When Ta<sub>9</sub>Ni<sub>2</sub>S<sub>6</sub> in P-62m, hexagonal (structure optimized with r2SCAN) is calculated with PBEsol, the ballistic-limit conductance per cross-sectional area, current crossing the (0001) plane is 0.246 ×10¹⁵ S/m², the ballistic-limit conductance per cross-sectional area, current crossing the (10-10) plane is 0.0683 ×10¹⁵ S/m², the ballistic-limit conductance per cross-sectional area, current crossing the (11-20) plane is 0.0687 ×10¹⁵ S/m² and the ballistic-limit conductance per cross-sectional area, current crossing the (10-11) plane is 0.233 ×10¹⁵ S/m². We ran B2GP-PLYP-D3(BJ)//ωB97X-D3(BJ) on gaseous HfEt(NMe2)2 (name: bis(dimethylamido)(ethyl)hafnium) (remark: not checked against measurements) and found that its ionization energy without geometry relaxation is 5.66 eV, its adiabatic ionization potential with rearrangement of the cation is 5.23 eV and its vertical electron affinity EA_v is 0.25 eV. We ran r2SCAN+rVV10 on a t-ZrO<sub>2</sub> (112) slab in vacuum (P42/nmc, 8 cation layers) (Miller indices referred to a 3.6 × 3.6 × 5.2 Å cell, 1 H<sub>2</sub>O adsorbed per 37 Å² surface cell on each side) (remark: not checked against measurements; it may have no barrier to the lower form; only metastable) and found that its ⟨d<sub>M</sub>–O⟩ for surface μ_3-O is 2.11 Å, its average Bader charge of surface O_3c is -1.31 e, its average metal–OH bond length of surface μ_1-OH is 1.96 Å and its average Bader charge of surface OH bonded to 1 cation is -0.64 e. We ran transition-state theory on HSE06-D3(BJ)//r2SCAN+rVV10 on the reaction [C6H5N]H* + MoCl5 → [C6H5N]MoCl4* + HCl at a full inhibitor layer of aniline (bound by aniline → C6H6N* + H*; 1.7 per nm²), less one molecule per cell, on bare amorphous HfO2 (1.19 nm² cell, gas at 10 Pa) (remark: not checked against measurements; an upper limit; one patch of a glass that a learned potential made; other bonds change too; the reference layer relaxed to a lower form; with estimated vibrations) and found that its log10 of net reaction events per site per second at 250 °C, disregarding competing reactions is 4.1, its log10 of net reaction events per site per second at 400 °C, disregarding competing reactions is 4.1 and its log10 of net reaction events per site per second at 550 °C, disregarding competing reactions is 4.0. When In on Si's site in Si2ON2 in Cmc21 (in the growth that favours it most, with chemical potentials relative to the elements of 0 eV for In and -1.69 eV for Si) is calculated with r2SCAN with HSE06 band edges + a polaron self-interaction correction (remark: not converged with the cell's size; not checked against measurements), the formation energy in the 0 charge state with the Fermi level at the valence band maximum is 4.54 eV. When CO adsorbed on the clean α-Al<sub>2</sub>O<sub>3</sub>(0001) surface (molecular adsorbate, areal density 0.73 nm⁻²) is calculated with r2SCAN+rVV10, the deformation energy of the surface is 0.10 eV, the ΔE<sub>def</sub> of the adsorbate is 0.00 eV, the interaction energy of the deformed adsorbate and surface is -0.85 eV, the non-local van der Waals contribution to the adsorption energy is -0.10 eV, the change in zero-point energy upon adsorption is 0.06 eV and the highest harmonic wavenumber of the adsorbate is 2259 1/cm. We ran rev-vdW-DF2//r2SCAN+rVV10 on the reaction O-Zr(C5H5)(NMe2)2* → O-Zr(C5H5)(NMeCH2)* + HNMe2 (hydrogen transfer between ligands; following O-H* + ZrCp(NMe2)3 → O-Zr(C5H5)(NMe2)2* + HNMe2; the grafted Zr is bonded to one O of the surface) on SiO<sub>2</sub>(101) surface (α-cristobalite) bearing 4.9 OH/nm² as single silanols (slab model with a 1.63 nm² lateral cell) (remark: not checked against measurements) and found that its ΔE‡ is 1.44 eV and its E<sub>a</sub>,rev (from adsorbed products) is 0.79 eV. We ran scalar-relativistic Hartree-Fock on a neutral Na atom interacting with a neutral In atom in vacuum (lowest state identified, spin-unrestricted SCF) (remark: unlike r2SCAN's) and found that its 2M_S at R = 0.45 Å is 2. We ran r2SCAN ΔSCF on a Ga atom (with a share of the trapped electrons; neighbours O at 1.82, 1.94 and 1.96 Å; nearest metal Zn at 2.42 Å; 1.76 Å from the defect) at an O vacancy (charge 0; the missing O was bonded to 1 In, 1 Ga and 2 Zn; nearest metals Ga at 1.8 Å, Zn at 1.9 Å, Zn at 2.4 Å, In at 2.5 Å and In at 3.4 Å) in amorphous multicomponent oxide with In, Ga and Zn cations in a mole ratio of 3:1:2 (remark: not checked against measurements; a learned potential made the glass) and found that its Ga 2p chemical shift in binding energy, referenced to the average of all Ga sites in the defect-free film is -0.56 eV. When the reaction nPrCOOH → C4H7O2* + H* (by C-H scission; nPrCOOH = butanoic acid) on clean Mo(110) (1.12 nm² of surface per supercell) is calculated with r2SCAN+rVV10, the net Bader charge of the reacting Mo atom at the TS is 0.27 e, the net Bader charge of the reacting C atom at the TS is -0.10 e and the net Bader charge of the reacting H atom at the TS is -0.21 e. We ran ωB97M-V/SMD//B3LYP-D4 on the aqueous reaction Si(NH2)3-NHSi(OH)3 + OH⁻ (Si–N scission, SiN_x cluster model) (explicit solvation by 3 further H2O, 1 mol dm⁻³ etchant, by an associative mechanism) (remark: this method missed its lab check) and found that its reactant-complex free energy at 25 °C, referenced to the free reactants is -5.0 kJ mol⁻¹, its first transition-state free energy with respect to infinitely separated reactants (silicon–oxygen bond formation and hydrogen transfer, 25 °C) is 48.6 kJ mol⁻¹, its Gibbs energy change from the separated reactants to the first intermediate (adduct) at 25 °C is 35.0 kJ mol⁻¹, its free energy of intermediate 2 (an adduct) with respect to the isolated reactants at 25 °C is -16.0 kJ mol⁻¹, its relative free energy of TS3 (2 H transfers, 25 °C, isolated reactants = 0) is 17.9 kJ mol⁻¹ and its Gibbs energy of the third reaction intermediate (adduct) minus the summed Gibbs energies of the individual reactants at 25 °C is -7.3 kJ mol⁻¹. We ran LAK on r2SCAN geometries on an O atom (bonded to 1 In, 1 Ga and 1 Zn; 3.84 Å from the defect) at interstitial H (charge +1; as a hydroxyl; nearest metals Ga at 2.4 Å, In at 2.5 Å, Zn at 2.8 Å, Ga at 2.9 Å and In at 3.4 Å) in amorphous multicomponent oxide with In, Ga and Zn cations in a mole ratio of 2:2:1 (remark: such values missed their lab check; a learned potential made the glass) and found that its ¹⁷O QCC (C_Q) is 4.31 MHz. When gaseous HfCp(OMe) (name: (cyclopentadienyl)(methoxo)hafnium) is calculated with ωB97M-V//ωB97X-D3(BJ), the Hf-centred 5d character of the orbital holding the additional electron in the structurally relaxed anion is 76 %, the C-centred 2p character of the orbital holding the additional electron in the structurally relaxed anion is 13 %, the Hf-centred 6s character of the orbital holding the additional electron in the structurally relaxed anion is 6 % and the √⟨r²⟩ of the excess-electron orbital at the anion's equilibrium structure is 1.8 Å. When an ordered monolayer of the thiol C11H24S (R-SH → RS* + ½ H2, R = undecyl) on clean Au(111) (4.58 molecules per square nanometre, with 1 in the computational cell) is calculated with optB88-vdW on rev-vdW-DF2 geometries (remark: this kind of calculation missed its lab check; without the metal adatoms that real thiolates bind; such changes were mostly too negative; noisy by about 0.05 eV; without the herringbone reconstruction), the work function change upon coating is -1.46 eV. We ran HSE06 on an interstitial O2 molecule in amorphous In-Ga-Zn oxide (In:Ga:Zn = 1:2:1) (remark: a learned potential made the glass; not checked against measurements, and a related check on crystals missed) and found that its standard deviation of the (0/-2) charge transition level across sites adjacent to voids is 0.19 eV, its standard deviation of the (0/-1) charge transition level across sites adjacent to voids is 0.28 eV and its standard deviation of the (-1/-2) charge transition level across sites adjacent to voids is 0.25 eV. When an O atom (bonded to 2 In, 1 Ga and 1 Zn at 1.85 to 2.52 Å) in a-InGaZnO<sub>4</sub> (cooling rate 3 K/ps) (pristine, quenched model 8) is calculated with LAK on r2SCAN geometries (remark: such values missed their lab check; a learned potential made the glass), the ¹⁷O QCC (C_Q) is 3.04 MHz. We ran RPBE + harmonic transition-state theory on rescaled r2SCAN geometries and vibrations on Cl migration by the interstitial mechanism in TaN in P-62m (at rest Cl takes a site of N and pushes that atom out, in the fastest direction, nearly isotropic) (remark: not checked against measurements; the small cell strains the interstitial, raising its energy; the small cell strains the saddle, raising its energy; one saddle of the network is mostly a move of host atoms, with an assumed prefactor; a lower path may have been missed; most of the impurity would be trapped at vacancies, so a measured diffusivity would be lower) and found that its log10 of the diffusion coefficient in m²/s at 100 °C is -56.0, its log10 of the diffusion coefficient in m²/s at 400 °C is -33.8, its log10 of the diffusion coefficient in m²/s at 800 °C is -23.6, its activation energy for diffusion from the Arrhenius slope at 400 °C is 3.68 eV and its log₁₀[D₀/(m² s⁻¹)] at 400 °C is -6.3. We ran PBEsol on HfAl as a non-crystalline solid (melted and then quenched) (remark: a learned potential made the glass) and found that its Al–Al distance of closest approach is 2.46 Å, its closest Al···Hf contact is 2.62 Å and its Hf–Hf distance of closest approach is 2.66 Å. We ran optB88-vdW//rev-vdW-DF2 on the splitting of surface-bound SiH<sub>4</sub> into surface-bound SiH<sub>3</sub> and one hydrogen adatom on the molybdenum/silicon-terminated (110) face of tetragonal MoSi<sub>2</sub> (remark: not checked against measurements) and found that its ΔE<sub>r</sub> (each adsorbed species calculated separately) is -0.03 eV. When non-polar orthorhombic (Pbcn) HfO2 with Y on 6.25% of the cation sites and Nb on 6.25% of the cation sites (stress-free, one quasi-random Hf28Y2Nb2O64 cell) is calculated with PBEsol (remark: not checked against measurements), the calculated band gap E<sub>g</sub> (counting any defect levels) is 3.65 eV. We ran RPBE + transition-state theory with a kT/h prefactor on a near-interface Ge dangling bond with three O back-bonds at GeO<sub>2</sub>/Ge(001) (3.7 Å into the amorphous GeO2 from interface 2, total charge 0, reaction: Ge-H + H′2 → Ge-H′ + HH′) (remark: one path at one site in one model; not checked against measurements) and found that its log10 of the ZPE-corrected forward rate constant in s⁻¹ at 125 °C is -29.4 and its log10 of the ZPE-corrected forward rate constant in s⁻¹ at 400 °C is -11.9. When a C atom (bonded to H, 2 C and Ru; one of 5 alike) of intact adsorbed RuCpEt(CO)2 on 0.25 ML O(hcp)/Ru(0001)-(2×2) (0.99 nm⁻² coverage) is calculated with r2SCAN on r2SCAN+rVV10 geometries (remark: at best metastable, as a reacted form is lower), the ground-state Bader charge of C is -0.13 e, the Bader atomic charge q(C) in the core-hole final state, hole charge counted is -1.24 e, the Bader electron gain ΔN of the adsorbate in response to core ionization (overestimates the transferred charge) is 0.75 and the max–min spread in initial-state C 1s chemical shifts among like atoms is 0.27 eV. When a substitutional Re impurity at the Si site in beta-trisilicon tetranitride (spin state with total moment 1 μB for defect charge -4 and 2 μB for defect charge -5, metastable form of the defect at charge -5) is calculated with HISS (remark: one charge is never the lowest (negative U); an unsure charge correction; such values missed their lab check), the vertical photoionization energy for electron emission from charge state -5 is 1.18 eV and the vertical luminescence energy for valence-band hole capture, initial defect charge -5 is 5.44 eV. We ran r2SCAN with spin–orbit coupling + Boltzmann transport with a constant mean free path on Zr2Al4C5 in R-3m (r2SCAN structure) (remark: the same calculation in r2SCAN missed its lab check; so anisotropic that a polycrystal's value can lie far from the mean) and found that its single-band carrier concentration at 295 K from the absolute value of the mean R<sub>H</sub> is 0.656 ×10²² cm⁻³ and its μ<sub>Hall</sub>/ℓ (T = 295 K, MFP ℓ in nm) is 2.38 cm²/(V s). We ran r2SCAN+rVV10 on the Ir(001)/P4mm-KNbO<sub>3</sub>(001)/Ir(001) junction in short circuit (17 cation planes thick, ending in NbO2, fcc Ir strained to fit the film, abrupt single-domain model, planes counted from the interface that the polarization points away from) (remark: not checked against measurements) and found that its mean Bader charge per cation in cation plane 7 is 2.86 e, its mean Bader charge per cation in cation plane 8 is 0.83 e, its mean Bader charge per cation in cation plane 9 is 2.86 e, its mean Bader charge per cation in cation plane 10 is 0.83 e, its mean Bader charge per cation in cation plane 11 is 2.86 e and its mean Bader charge per cation in cation plane 12 is 0.83 e. When TaSi<sub>2</sub>(10-12)-Si surface carrying an atomic Ta adlayer (slab area 1.53 × 10⁻¹⁴ cm² per cell) is calculated with RPBE//rev-vdW-DF2 (remark: not checked against measurements; the surface itself rearranges; lies above a mixture of thinner and denser layers in rev-vdW-DF2; may be far too high, as forms that rebuild the surface were set aside), the average formation energy per adsorbate at a coverage of 5.9 nm⁻², relative to bulk Ta is 0.33 eV, the average formation energy per adsorbate at a coverage of 9.8 nm⁻², relative to bulk Ta is 0.53 eV and the average formation energy per adsorbate at a coverage of 15.7 nm⁻², relative to bulk Ta is 0.33 eV. We ran r2SCAN on an O atom (bonded to 3 Ga; 2.70 Å from the defect) at an O vacancy holding one H (charge +1; as H on metal; the missing O was bonded to 3 Ga; nearest metals Ga at 1.7 Å, Ga at 2.0 Å, Ga at 2.2 Å, Ga at 3.5 Å and Ga at 3.5 Å) in amorphous In-Ga-Zn oxide (In:Ga:Zn = 1:3:2) (remark: such values missed their lab check; a learned potential made the glass; the sign means little, as η is near 1) and found that its ¹⁷O QCC (C_Q) is 3.67 MHz and its EFG asymmetry parameter η is 0.93. We ran r2SCAN with half a core hole on a hydroxyl's O at interstitial H (charge +1) in amorphous multicomponent oxide with In, Ga and Zn cations in a mole ratio of 5:1:3 (remark: such values missed their lab check; a learned potential made the glass; some sites aren't minima in HSE06; some sites include a lasting rearrangement of the glass) and found that its normalized first moment of the O K-edge absorption spectrum over 528–548 eV (1 eV broadening, calibrated to the measured ZnO peak, 16-site average) is 539.91 eV, its normalized first moment of the O K-edge XAS over 528–548 eV (1 eV broadening, energy axis aligned to the experimental ZnO peak, lowest of 16 sites) is 539.35 eV, its center of gravity of the O K-edge absorption spectrum between 528 and 548 eV (broadened by 1 eV, calibrated against the measured peak of ZnO, highest of 16 sites) is 540.25 eV, its 1σ(E<sub>centroid</sub>) for O K-edge XAS over 16 sites is 0.28 eV, its E<sub>centroid</sub> (O K-edge XAS, 528–548 eV, 1 eV broadening, calibrated to expt. ZnO peak, avg. of the 6 sites bonded to 2 In + 1 Zn) is 539.77 eV and its intensity-weighted mean energy of O K-edge absorption in the 528–548 eV range, averaged over the 5 sites where the absorber bonds to 3 In, with spectra broadened by 1 eV and calibrated to the measured peak of ZnO is 539.92 eV. We ran LDA on Al<sub>0.75</sub>Sc<sub>0.25</sub>N (wurtzite), In content 12.5% of cation sites (fully relaxed, single Al<sub>30</sub>Sc<sub>12</sub>In<sub>6</sub>N<sub>48</sub> SQS) (remark: the same calculation in r2SCAN+rVV10 missed its lab check) and found that its thickness-extensional coupling factor squared, k_t² is 15.2 %. We ran r2SCAN+rVV10 on O-deficient, Ca-doped monoclinic Hf<sub>0.5</sub>Zr<sub>0.5</sub>O<sub>2</sub> (P21/c), 9.38% of cation sites holding Ca and 4.69% of O sites empty for charge neutrality (fully relaxed, single Zr<sub>15</sub>Hf<sub>14</sub>Ca<sub>3</sub>O<sub>61</sub> SQS) and found that its mean Born charge of calcium is 2.50 e, its mean Born charge of hafnium is 5.08 e, its mean Born charge of zirconium is 5.16 e and its mean Born charge of oxygen is -2.56 e. We ran optB88-vdW//r2SCAN+rVV10 on H2 adsorbed on amorphous Ta2O5 with 4.7 OH per nm², carrying the product of O-H* + Ru(dmbd)(CO)3 → O-Ru(CO)3(dmbd·H)* (1.27 nm² of surface per supercell) (remark: not checked against measurements; one patch of a glass that a learned potential made; the precursor's own reaction is doubtful; the slab has a lower form) and found that its energy change on adsorption of the intact molecule (negative if bound) is -0.15 eV. We ran PBE0-D3(BJ)/SMD//B3LYP-D4 on the aqueous cleavage of the Si-O bond of Si(OH)2F-OSiH3 (a cluster model of SiO2) by water (helped by acetic acid) (3 added explicit waters, c(etchant) = 1 mol/L, along the associative path) (remark: this method missed its lab check) and found that its Δ‡G at 25 °C (greatest increase from the reactants or any preceding local minimum) is 56.8 kJ mol⁻¹ and its log10 of the per-bond transition state theory rate in s⁻¹ at 25 °C in 1 M etchant is 2.8.